formula & case & functional & remark & result \\
\hline
clean (100)-oriented TiN surface & C atom (in C9H24N3Zr; bonded to 2 H, N and C; C-N 1.47 Å, C-C 1.52 Å) of the adsorbed product of the step Zr(NEtMe)4 → Zr(NEtMe)3* + NEtMe*, surface concentration Γ = 0.86 nm⁻² & RPBE ΔSCF on r2SCAN+rVV10 geometries & not checked against measurements; the product may have lower forms; the hole is probably overscreened in this small cell & core-level C 1s binding-energy shift (relative to C bonded to 2 H, N and C in gaseous Zr(NEtMe)4, after adding the adsorbate-free surface's work function) -1.30 eV \\
gallium(III) nitride & Fe(Ga)-P(N), charge +1, spin 2, about C3v symmetry, nucleus: Ga with 4 N at 1.94 to 1.99 Å, 4.76 Å from the atom with the most spin & PBEsol on HSE06 geometries & may be spin-contaminated & nuclear quadrupole coupling constant (NQCC) of gallium-69 10.8 MHz; net spin within the atom's Voronoi cell 0.001 electrons \\